Q: What does DFT (PBEsol) give for the point defect V$_\text{S}^{0}$ (4-fold site) in InMnHfS$_3$ (space group Cmcm) (36-atom cell) (remark: not the ground state)?
A: The density of states within about 0.4 eV of the Fermi level is 0.442 states/eV per atom, the spin polarisation near the Fermi level is -46.24 %, the net spin moment of the cell is 19.76 μB and the largest spin moment on one atom is 3.278 μB.

Q: What does DFT (LDA) give for the point defect Mo$_\text{Mn}$ in Co$_2$MnGe (space group Fm$\bar{3}$m) (1 in 8)?
A: The density of states within about 0.4 eV of the Fermi level is 0.680 states/eV per atom, the spin polarisation near the Fermi level is -0.40 %, the net spin moment of the cell is 38.34 μB and the largest spin moment on one atom is 2.953 μB.

Task: estimate the DFT (PBEsol) result for GaPtSi (space group P4/nmm).
Answer: density of states within about 0.4 eV of the Fermi level 0.313 states/eV per atom

Task: estimate the DFT (r2SCAN) result for the point defect Sc$_\text{Y}$ in In$_9$Y$_2$La (space group P4/mmm) (1 in 4).
Answer: density of states within about 0.4 eV of the Fermi level 0.426 states/eV per atom

Task: estimate the DFT (LDA) result for SnPd$_2$Se$_3$ (space group P$\bar{3}$).
Answer: density of states within about 0.4 eV of the Fermi level 0.498 states/eV per atom

Q: What does rSCAN give for Cu$_2$PtY$_3$Cd$_3$ (space group P$\bar{6}$2m)?
A: The density of states within about 0.4 eV of the Fermi level is 0.764 states/eV per atom.

Task: estimate the DFT (LDA) result for the point defect V$_\text{Co}^{0}$ in Co$_3$YLa$_7$ (space group P3) (33-atom cell).
Answer: density of states within about 0.4 eV of the Fermi level 1.176 states/eV per atom

Q: What does DFT (LDA) give for Co$_4$RbKSe$_4$ (space group Cmmm)?
A: The density of states within about 0.4 eV of the Fermi level is 0.941 states/eV per atom, the spin polarisation near the Fermi level is 18.47 % and the largest spin moment on one atom is 0.681 μB.

Q: What does DFT (r2SCAN) give for the point defect Sc$_\text{Ga}^{0}$ (site 2 of 2) in Ga$_3$PdSc$_4$ (space group P4/mmm) (32-atom cell)?
A: The density of states within about 0.4 eV of the Fermi level is 0.680 states/eV per atom.

Q: What does HSE03 give for the point defect As$_\text{Si}$ (site 1 of 3) in ZnRu$_6$Si$_5$ (space group C2/m) (1 in 10)?
A: The density of states within about 0.4 eV of the Fermi level is 0.188 states/eV per atom.

Q: What does DFT (PBEsol) give for the point defect Pd$_\text{Au}^{0}$ in Zn$_3$AuPd$_2$ (space group P4/mmm) (24-atom cell)?
A: The density of states within about 0.4 eV of the Fermi level is 0.286 states/eV per atom.

Q: What does sX-LDA give for the point defect Zn$_\text{Sn}$ in SnIr (space group P$\bar{3}$m1) (1 in 18)?
A: The density of states within about 0.4 eV of the Fermi level is 0.307 states/eV per atom.